Computed values

| Compound | Space group | Method | Remark | ΔE vs. P312 order [meV per atom] |
|---|---|---|---|---|
| Cs1 F6 Hg1 Li1 | P-31m, No. 162 | r²SCAN | doubtful: two programs disagree under PBEsol | 121.8 |
| Br6 Mg1 Sb1 Tl1 | P-31c, No. 163 | r2SCAN0 | doubtful: it includes the strain energy of another functional's geometry | 0.310 |
| SnTaVS6 | P-31c | DFT-LDA | doubtful: it includes the strain energy of another functional's geometry | 1.188 |
| O6 Sb1 Y1 Zr1 | P-31c, No. 163 | HSE12 | doubtful: it includes the strain energy of another functional's geometry | -3.080 |
| La1 O6 Pt1 Sb1 | P-31m, No. 162 | revM06 | doubtful: it includes the strain energy of another functional's geometry | 57.59 |